a calculation of effective masses (r2SCAN on HSE06+D3's structure, without spin-orbit coupling) predicts that AlHS (P3m1) has an average hole effective mass of 0.87 m_e, an electron effective mass for density of states calculations of 2.42 m_e, an electron effective mass in the lightest direction of 0.37 m_e, a largest principal value of the conduction-band effective mass tensor of 3.27 m_e, an energy separation to the next conduction band at the CBM of 1.76 eV and a hole density-of-states effective mass of 1.64 m_e.

r2SCAN, averaged at 300 K predicts that ZnBe2I4Br2 (Ibam) has an average hole effective mass of 1.58 m_e.

r2SCAN+rVV10, averaged at 300 K predicts that Hg3As4O12 (P-31m) has an average hole effective mass of 1.11 m_e.

r2SCAN+rVV10, averaged at 300 K predicts that Ag3In3Te4I4 (P-4) has an average hole effective mass of 0.79 m_e.

r2SCAN+rVV10, averaged at 300 K gives lithium aluminum antimonide (LiAlSb) (P-3m1) an average hole effective mass of 0.27 m_e.

a calculation of effective masses (r2SCAN on HSE06's structure, without spin-orbit coupling) predicts that lithium tin oxide (Li8SnO6) (R-3) has an average hole effective mass of 3.04 m_e, an electron effective mass for density of states calculations of 0.62 m_e, an electron effective mass in the lightest direction of 0.57 m_e, a largest principal value of the conduction-band effective mass tensor of 0.67 m_e, an energy separation to the next conduction band at the CBM of 3.70 eV and a hole density-of-states effective mass of 11.06 m_e.

a calculation of effective masses (r2SCAN on HSE06's structure, without spin-orbit coupling) gives GeSi2N4 (Fd-3m) an average hole effective mass of 0.84 m_e, an electron effective mass for density of states calculations of 0.33 m_e, an electron effective mass in the lightest direction of 0.35 m_e, a largest principal value of the conduction-band effective mass tensor of 0.35 m_e, an energy separation to the next conduction band at the CBM of 0.36 eV and a hole density-of-states effective mass of 6.55 m_e.

r2SCAN, averaged at 300 K gives CaSiN2 (I-42d) an average hole effective mass of 1.68 m_e.

a calculation of effective masses (r2SCAN on HSE06+D3's structure, without spin-orbit coupling) gives GaTeCl (Pnnm) an average hole effective mass of 0.46 m_e, an electron effective mass for density of states calculations of 1.41 m_e, an electron effective mass in the lightest direction of 0.20 m_e, a largest principal value of the conduction-band effective mass tensor of 3.59 m_e, an energy separation to the next conduction band at the CBM of 0.17 eV and a hole density-of-states effective mass of 0.68 m_e.

r2SCAN, averaged at 300 K predicts that W3Se4S2 (P-6m2) has an average hole effective mass of 0.96 m_e.

r2SCAN, averaged at 300 K predicts that ZnAsS3 (C2/m) has an average hole effective mass of 0.83 m_e.

r2SCAN+rVV10, averaged at 300 K gives RbHg2PBr2 (P-4m2) an average hole effective mass of 0.45 m_e.

a calculation of effective masses (r2SCAN on HSE06+D3's structure, without spin-orbit coupling) predicts that gold aluminum sulfide (AuAlS3) (Pmma) has an average hole effective mass of 1.20 m_e, an electron effective mass for density of states calculations of 0.46 m_e, an electron effective mass in the lightest direction of 0.29 m_e, a largest principal value of the conduction-band effective mass tensor of 0.37 m_e, an energy separation to the next conduction band at the CBM of 0.93 eV and a hole density-of-states effective mass of 4.19 m_e.

r2SCAN+rVV10, averaged at 300 K gives barium indium bromide (BaIn2Br4) (Pmmn) an average hole effective mass of 0.47 m_e.

r2SCAN+D4, averaged at 300 K gives W2Mo3Se2S8 (P3m1) an average hole effective mass of 0.84 m_e.

r2SCAN+D4, averaged at 300 K predicts that tungsten oxide (WO3) (P4/nmm) has an average hole effective mass of 1.61 m_e.

r2SCAN, averaged at 300 K predicts that CuGaSi2As4 (I-4) has an average hole effective mass of 0.33 m_e.

r2SCAN+rVV10, averaged at 300 K predicts that HgAs2O6 (P-31m) has an average hole effective mass of 1.03 m_e.

a calculation of effective masses (r2SCAN on HSE06+D3's structure, without spin-orbit coupling) gives CuZnSeBr (Pmmn) an average hole effective mass of 0.98 m_e, an electron effective mass for density of states calculations of 0.18 m_e, an electron effective mass in the lightest direction of 0.14 m_e, a largest principal value of the conduction-band effective mass tensor of 0.23 m_e, an energy separation to the next conduction band at the CBM of 1.91 eV and a hole density-of-states effective mass of 3.79 m_e.

r2SCAN, averaged at 300 K predicts that strontium magnesium nitride (SrMg2N2) (P-3m1) has an average hole effective mass of 1.29 m_e.

r2SCAN+rVV10, averaged at 300 K gives strontium manganese mercury phosphide (Sr3Mn4Hg2P6) (C2/m) an average hole effective mass of 0.72 m_e.

r2SCAN, averaged at 300 K gives NaCuO2 (C2/m) an average hole effective mass of 3.111 m_e.

r2SCAN, averaged at 300 K gives barium lanthanum silver sulfide (Ba2LaAg5S6) (C2/m) an average hole effective mass of 1.37 m_e.

r2SCAN+D4, averaged at 300 K gives bismuth bromide (BiBr3) (C2/m) an average hole effective mass of 2.35 m_e.

r2SCAN, averaged at 300 K gives Cu2GaBSe4 (I-4) an average hole effective mass of 0.80 m_e.

r2SCAN+rVV10, averaged at 300 K gives KCaI2Br (Cmcm) an average hole effective mass of 1.52 m_e.

r2SCAN+rVV10, averaged at 300 K gives Sr3O2I2 (C2/m) an average hole effective mass of 7.05 m_e.

a calculation of effective masses (r2SCAN on HSE06+D3's structure, without spin-orbit coupling) predicts that Zr2Se3S3 (Pm) has an average hole effective mass of 0.47 m_e, a smallest principal effective mass of holes of 0.18 m_e, a largest principal effective mass of holes of 2.68 m_e, a hole density-of-states effective mass of 0.97 m_e, a splitting between the top two valence bands at the VBM of 0.41 eV and a minimum energy spacing between the highest and second-highest valence bands near the band edge of 0.33 eV.

a calculation of effective masses (r2SCAN on HSE06's structure, without spin-orbit coupling) gives Tl2Si2O7 (C2/m) an average hole effective mass of 1.41 m_e, an electron effective mass for density of states calculations of 0.33 m_e, an electron effective mass in the lightest direction of 0.29 m_e, a largest principal value of the conduction-band effective mass tensor of 0.40 m_e, an energy separation to the next conduction band at the CBM of 2.91 eV and a hole density-of-states effective mass of 2.09 m_e.

r2SCAN+rVV10, averaged at 300 K predicts that PbSb2O6-type CaSb2O6 has an average hole effective mass of 4.50 m_e.

Measurements on SnSe (Pnma) find a hole mass of 0.15 m_e (orthorhombic, distorted NaCl). r2SCAN+rVV10, averaged at 300 K gives alpha-SnSe (Pnma) an average hole effective mass of 0.35 m_e.

r2SCAN, without spin-orbit coupling, averaged at 300 K predicts that magnesium nickel hydride (Mg2NiH4) (P41212) has an average hole effective mass of 1.00 m_e.